Computed values

Au3C3Nb2V4 (space group #15)
functional: r²SCAN
resistivity times mean free path along worst axis: 19.8 ×10⁻¹⁶ Ω m²